First-principles data

## Hf(HF)(NH)F3(ads) → Hf(NH)F3(ads) + HF(ads) on mixed-terminated (Hf/N) HfN(100)
rev-vdW-DF2 results
remark: freeing the products takes more than this barrier; a reactant or product has no intact minimum
Hf–F distance in the transition state, breaking bond: 3.66 Å
absolute value of the transition-state imaginary frequency, frozen slab: 41 cm⁻¹
net charge on the adsorbate at the saddle point (Bader partitioning): -1.13 e
ZPE correction to Ea,fwd: 0.00 eV